Simulation summary

crystal, case, method, remark, result
"a-HfO2 surface, no adsorbates", "etch step NF3(g) → 2 F (each on 1 Hf) + NF (on 1 O), with the surface's Hf-O parted (NF3 breaking its N-F bond), 1.19 nm² cell", r2SCAN+rVV10, not checked against measurements; one patch of a glass that a learned potential made, intrinsic activation energy (relative to the adsorbed reactant) 0.05 eV; ETS relative to the separated reactants -0.55 eV; backward reaction barrier 4.50 eV; overall barrier (largest rise from any state to a later one) 0.05 eV
Si(110) with a monolayer of F (one on each outermost Si atom), "etch step F2(g) → F (on the site's neighbour Si) + F (on the site's own Si), with the surface's Si-Si parted (the first reaction of F2 near the Si-Si back bond of (*Si)(*SiF)2SiF), 1.25 nm² cell", HSE06-D3(BJ)//r2SCAN+rVV10, r2SCAN+rVV10 missed its lab check on barriers; another bond may react more easily, energy barrier from the adsorbed reactants to the transition state 0.32 eV; ETS (relative to separated reactants) 0.29 eV; ΔE‡_rev 6.95 eV; overall energy barrier (largest rise from any state to a later one) 0.32 eV
β-Si3N4(0001) with mixed NH2 (6.0 per nm²) and NH (6.0 per nm²) termination, "reaction N-ZrCl3* + NH3 + NH3 → N-ZrCl2(NH2)* + NH3·HCl (co-reactant's ligand exchange; following N-H* + ZrCl4 → N-ZrCl3* + HCl; the grafted Zr is bonded to one N and three NH2 of the surface), 1.50 nm² cell", HSE06-D3(BJ)//r2SCAN+rVV10, r2SCAN+rVV10 missed its lab check on barriers, activation barrier from the adsorbed state 0.64 eV; TS energy vs. separated reactants -0.29 eV; ΔE‡_rev (referenced to an intermediate) 0.44 eV
hydroxylated α-cristobalite SiO2(101) surface with a single-silanol density of 4.9 OH/nm², "etch step (*O)SiF3 + HF(g) + HF(g) → *OH + HF(g) + SiF4(g) (HF breaking the last Si-O back bond, with a second HF as the proton's relay; once the site has reacted with 2 HF), 1.63 nm² cell", r2SCAN+rVV10, this method missed its lab check on barriers; a higher saddle may lie on the way; the saddle covers only a later part of the step, intrinsic activation energy (relative to the adsorbed reactant) 1.24 eV; ETS relative to the separated reactants -0.12 eV
otherwise clean Si0.5Ge0.5(001)-(2×1) coherently strained to Si (−2.0% strain), "reaction SiHCl* → SiCl* + H* (decomposition of an adsorbed fragment; the group's H moves to a surface Si atom that is two bonds from its site) bridging the two atoms of one dimer (Si and Si), 2.36 nm² cell", RPBE//r2SCAN+rVV10, r2SCAN+rVV10 missed its lab check on barriers; one random arrangement of the alloy, barrier height 1.14 eV; backward reaction barrier 0.96 eV
clean GaN(10-10) surface, "reaction PH3(g) → PH2* + H* (dissociative adsorption; PH2 goes to the Ga atom and H to the N atom) at two top atoms that face each other across a trough (bare Ga and bare N), 1.32 nm² cell", RPBE//r2SCAN+rVV10, r2SCAN+rVV10 missed its lab check on barriers, activation barrier from the adsorbed state 0.26 eV; TS energy vs. separated reactants -0.16 eV; backward reaction barrier 1.12 eV
"surface-fluorinated α-Al2O3(0001), 10.2 F nm⁻²", "ligand transfer F* + SiCl(CH3)3 → Cl* + SiF(CH3)3, which hands Cl to a top Al atom (originally bonded to 2 O and 2 F), 1.37 nm² cell", rev-vdW-DF2//r2SCAN+rVV10, r2SCAN+rVV10 missed its lab check on barriers; the starting site has a lower form, intrinsic activation energy (relative to the adsorbed reactant) 0.46 eV; ETS relative to the separated reactants -0.24 eV; reverse barrier from the adsorbed products 0.64 eV
Ge(110) with a monolayer of H (one on each outermost Ge atom), "etch step Cl2(g) → Cl (on a further Ge) + Cl (on the site's own Ge and its neighbour Ge), with the surface's Ge-Ge and Ge-Ge (the named bond) parted (the first reaction of Cl2 near the Ge-Ge chain bond of (*Ge)(*GeH)2GeCl), 1.36 nm² cell", RPBE//r2SCAN+rVV10, r2SCAN+rVV10 missed its lab check on barriers; another bond may react more easily, energy barrier from the adsorbed reactants to the transition state 0.68 eV; ETS (relative to separated reactants) 0.77 eV; ΔE‡_rev 0.91 eV; overall energy barrier (largest rise from any state to a later one) 0.77 eV
otherwise bare Ge(001)-(2×1), "reaction Cl* + H* → HCl(g) (recombinative desorption) at facing atoms of two dimer rows (Ge-Cl and Sn-H), 2.56 nm² cell", rev-vdW-DF2//r2SCAN+rVV10, r2SCAN+rVV10 missed its lab check on barriers, barrier height 0.85 eV; reverse barrier from the adsorbed products 0.18 eV; effective energy barrier including the desorption step (largest climb from any state to any later state) 0.97 eV
amorphous HfOF2, "ligand transfer F* + BCl3 → Cl* + BFCl2, which hands Cl to a top Hf atom (originally bonded to 6 F), 1.39 nm² cell", RPBE//r2SCAN+rVV10, r2SCAN+rVV10 missed its lab check on barriers; a lower path may exist; one site of one small amorphous model; the barrier may be largely the molecule's release from another site, intrinsic activation energy (relative to the adsorbed reactant) -0.02 eV; ETS relative to the separated reactants 0.62 eV; reverse barrier from the adsorbed products 0.64 eV
a-Si:H supercell of composition H12Si108 (hydrogen atomic fraction 10%), "reaction Si-Si + H2S → Si-SH + H-Si of one molecule with one Si-Si bond, at one 2.35 Å bond picked for a low transition state, with the attacked Si bonded to 4 Si, and the leaving Si to 4 Si at angles of 99°, 104° and 119° to the bond", r2SCAN on r2SCAN+rVV10 geometries, "barely checked against measurements; a learned potential made the glass; probably about 0.2 eV too low, to judge by coupled cluster on molecules; the highest of 2 saddles", reaction barrier measured from the molecule's most stable state beside the bond 0.77 eV
"monolayer MoS2, with one top S in 16 missing", "reaction TiCl4 → TiCl3* + Cl* (dissociative adsorption), 1.40 nm² cell", RPBE//r2SCAN+rVV10, r2SCAN+rVV10 missed its lab check on barriers; a spin crossing wasn't calculated; the saddle may be that of another motion, activation barrier from the adsorbed state 1.57 eV; TS energy vs. separated reactants 1.87 eV; overall energy barrier (largest rise from any state to a later one) 1.87 eV